DFT results

At the hybrid DFT (HSE06) level, interstitial H in amorphous In-Ge oxide (In:Ge = 5:1) (155-atom sample no. 1, Fermi level at the conduction band minimum, against ½H2) (remark: a learned potential made the glass; the activation energy is too high, to judge by measurements on In-Ga-Zn oxides) shows a sum of the lowest formation energy and the long-range migration barrier, charge +1 of -0.17 eV.

According to HSE06 (relaxed in HSE06), hydrogen interstitial in a-InGaZnO<sub>4</sub> (168-atom cell, configuration 7, Fermi energy at the conduction band edge, ½H<sub>2</sub> reference) (remark: a learned potential made the glass; the activation energy is too high, to judge by measurements) has a sum of the lowest formation energy and the long-range migration barrier, charge +1 of 0.17 eV.